With MACE-MPA-0 (machine-learned potential), we obtain for tetragonal Cr₁₂Ga₂Sn [I4/m] a volume of 12.7 Å³/atom.
With DSH, we obtain for 2H delafossite AgAlO₂ a theoretical widest gap near the Fermi level of 3.491 eV and a theoretical gap between filled and empty levels of 3.491 eV. When AgAlO2 (β, cristobalite type) is measured, the band gap is 2.83 eV.
Calculations on orthorhombic PdNi₂P [Cmcm] with HSE (remark: doubtful: it includes the strain energy of another functional's geometry) yield an energy of formation of -0.57 eV/atom.
Calculations on a neutral mercury-on-cadmium antisite defect (Hg_Cd) (site 2 of 4) in monoclinic MgCd₄HgS₆ [Cm] (36-atom cell, from the pure elements) with SevenNet-0 (machine-learned potential) yield a defect formation energy of 1.08 eV.
With HSE, we obtain for Ge substituting for P (next to 1 P) in Ba5P4 [Cmce] (1 in 16) a theoretical gap between filled and empty levels of 0.654 eV, a net spin moment of the cell of 1 μB and a largest spin moment on one atom of 0.203 μB.
With GGA-PBEsol, we obtain for a neutral missing oxygen atom (Va_O) (next to 2 Hf) in trigonal Ba₃Hf₂VO₉ [P-3m1] (30-atom cell) (remark: doubtful) a density of states within about 0.4 eV of the Fermi level of 0.255 states/eV per atom.
Calculations on a two-dimensional (2D) nanosheet of monoclinic Pt₂S₃Se [P2/m] (2 layers) with optB88-vdW yield an electron affinity of 4.83 eV.
With r²SCAN, we obtain for monoclinic Y₃Sc₅N₈ [Cm] a lattice constant a of 21.57 Å, a lattice constant b of 3.291 Å and a lattice constant c of 5.704 Å.
Calculations on W2Al3Ge [Amm2] with PET-OMAD-S (machine-learned potential) yield a volume of 15.0 Å³/atom.
With PBEsol+DMFT, we obtain for a bismuth dopant on a silicon site (Bi_Si) in monoclinic CaMoSiO₅ [C2/c] (1 in 4) a largest lasting moment of a d shell in the paramagnet of 1.589 μB and a largest instantaneous moment of a d shell of 2.106 μB.
Calculations on a neutral Ge vacancy (site 3 of 3) in La2Pt3InGe4 [P-4m2] (30-atom cell) with rev-vdW-DF2 yield a density of states within about 0.4 eV of the Fermi level of 0.410 states/eV per atom.
Calculations on a neutral nitrogen-on-carbon antisite defect (N_C) in trigonal KNiAu₃C₆N₆ [P312] (34-atom cell, from the pure elements) with vdW-DF2 (remark: doubtful: it includes the strain energy of another functional's geometry) yield a defect formation energy of 0.94 eV.